Calculated properties

[MS-PBEl] La3In4Ge (space group I4/mcm): DOS near EF (about ±0.4 eV) = 0.623 states/eV per atom
[PBEsol] AgTl2CrCl6 (space group C2/m): unit cell dimension a = 11.96 Å, cell parameter along the b axis = 6.892 Å, c = 7.137 Å, crystal density = 5.431 g/cm^3, mean nearest-neighbor separation = 2.531 Å, conventional unit-cell parameter β = 125.7 degrees
[SevenNet-0 (machine-learned potential)] Zr3Al2O (space group P4132): mean atomic volume = 17 Å3/atom
[PBEsol] La2PtAu3Al4 (space group P-4m2), neutral Au_La, 30-atom cell, from the pure elements: defect formation energy = 3.3 eV
[HSE06] Ag2ZnCl4 (space group I-4), neutral Ag-on-Zn antisite, 35-atom cell, from the pure elements (remark: doubtful: it includes the strain energy of another functional's geometry): defect formation energy = 3.7 eV
[HSE06] Ga6Al2P5As3 (space group Pm), neutral P_i, 32-atom cell, from the pure elements (remark: doubtful: it includes the strain energy of another functional's geometry): defect formation energy = 3.3 eV
[HSE06] alpha-ruthenium tetraphosphide (space group P21/c): E_form = -0.6 eV per atom
[r2SCAN+rVV10] CrTe2I (space group C2/m), sheet, 1 layer: CBM depth below vacuum = 4.4 eV
[r²SCAN] LaMnAl11 (space group P-1), Hg_Al (next to 10 Al), 1 in 22: unit cell dimension a = 5.251 Å, cell parameter along the b axis = 6.892 Å, c = 7.108 Å, mean dopant-site bond length (CN = 10) = 2.838 Å, relative change in volume per atom = 1.436 %
[PET-OMat-S (machine-learned potential)] Ti4NbW3Cu4 (space group I4mm): mean atomic volume = 15 Å3/atom
[PBEsol] Sc4Co3Ga (space group P4/mmm), neutral Co_Ga, 32-atom cell: mean outward displacement of first-shell atoms from the defect site = -0.038 Å, maximum host-atom displacement = 0.070 Å
[LDA] CsCl-type uranium monoantimonide, (110) surface, 13.0 Å film: total magnetic moment per atom = 1.3 Bohr magnetons per atom
[PBEsol] Ti4NiAl7 (space group Immm), neutral v_Al (next to 6 Al, 2 Ni and 4 Ti), 36-atom cell: DOS near EF (about ±0.4 eV) = 0.651 states/eV per atom
[r²SCAN] Mg2Sc2Ag3 (space group R-3m): unit cell dimension a = 4.825 Å, c = 21.36 Å
[optB88-vdW] Pt5TlAs (space group P4/mmm), neutral Tl vacancy, 28-atom cell, from the pure elements (remark: doubtful: it includes the strain energy of another functional's geometry): defect formation energy = 1.1 eV
[r²SCAN] V4Au2CN (space group P-3m1), (10-10) surface, 10.1 Å film: mean nearest-neighbor separation = 2.152 Å, film thickness (nucleus to nucleus) = 9.230 Å, minimum interatomic distance = 1.886 Å